First-principles data

- CsVBr3 [P63/mmc], Va_{Cs} (q = 0), 30 atoms per supercell: r²SCAN (remark: not the ground state) average outward relaxation of the first-neighbor shell around the defect 0.029 Å, maximum host-atom displacement Δr_max 0.057 Å
- Si2CGe [Pmn21]: PBE N(E) within ~0.4 eV of E_F 0.045 states/eV per atom, Hill-averaged shear modulus G_H 84.19 GPa, modulus of elasticity (Hill average) 201.3 GPa
- Sn3Ge3P5N3 [P-6]: MACE-MPA-0 (machine-learned potential) (remark: doubtful: it relaxed to a cell whose proportions differ from the given one's by over 8%) heat of formation 0.29 eV/atom
- PtNi3Al4 [Cmmm], (100) surface, 5.8 Å film: r²SCAN (remark: doubtful: it includes the strain energy of another functional's geometry) surface formation energy 2.21 J m⁻²